[WC] monoclinic Rb2NaInI2Cl2 (P2/m) (remark: doubtful: it includes the strain energy of another functional's geometry): mixing energy relative to Rb2NaInI4 and Rb2NaInCl4 in the P2/m structure = 41.51 meV per atom
[PET-MAD-S 1.6 (machine-learned potential)] monoclinic Rb2NaInICl3 (Pm) (remark: doubtful: the cell and its end members may not have kept one structure): mixing energy relative to Rb2NaInI4 and Rb2NaInCl4 in the P2/m structure = 3.792 meV per atom